Computed values

the gas-phase reaction [Mg(NEt2)2]2 → 2 Mg(NEt2)2 was studied in r2SCAN-D4//PBE0-D3(BJ) (remark: not checked against measurements), where its enthalpy of dissociation at 298 K equals 224.6 kJ mol⁻¹.
Within PBE0-D3(BJ), the gas-phase reaction [Zr(NH2)4]2 → 2 Zr(NH2)4 (remark: not checked against measurements) is found to have an enthalpy of dissociation at 298 K of 146.9 kJ mol⁻¹ and a ΔS(298 K, 1 bar) for the reaction of 218 J/(mol K).
Within r2SCAN-D4//PBE0-D3(BJ), the gas-phase reaction [Y(OMe)3]2 → 2 Y(OMe)3 (remark: not checked against measurements) is found to have an enthalpy of dissociation at 298 K of 247.3 kJ mol⁻¹.
the gas-phase reaction [AlH2(OtBu)]2 → 2 AlH2(OtBu) was studied in PBE0-D3(BJ) (remark: not checked against measurements), where its enthalpy of dissociation at 298 K equals 262.0 kJ mol⁻¹ and its ΔS(298 K, 1 bar) for the reaction equals 221 J/(mol K).
Within ωB97M-V//PBE0-D3(BJ), the gas-phase reaction [GaH2(NH2)]2 → 2 GaH2(NH2) (remark: not checked against measurements) is found to have an enthalpy of dissociation at 298 K of 184.6 kJ mol⁻¹, a Gibbs free energy change of the reaction at 298 K and 1 bar of 128 kJ mol⁻¹, a Gibbs free energy change of the reaction at 500 K and 1 bar of 89 kJ mol⁻¹ and a Gibbs free energy change of the reaction at 700 K and 1 bar of 51 kJ mol⁻¹.
the gas-phase reaction [CaI2]2 → 2 CaI2 was studied in r2SCAN-D4//PBE0-D3(BJ) (remark: not checked against measurements), where its enthalpy of dissociation at 298 K equals 192.1 kJ mol⁻¹.
Within ωB97M(2)//PBE0-D3(BJ), the gas-phase reaction [ZnMe(NEt2)]2 → 2 ZnMe(NEt2) (remark: not checked against measurements) is found to have an enthalpy of dissociation at 298 K of 121.8 kJ mol⁻¹.
the gas-phase reaction [W(OEt)5]2 → 2 W(OEt)5 was studied in PBE0-D3(BJ) (remark: not checked against measurements; a ground state's spin is unsure), where its enthalpy of dissociation at 298 K equals 139.1 kJ mol⁻¹ and its ΔS(298 K, 1 bar) for the reaction equals 250 J/(mol K).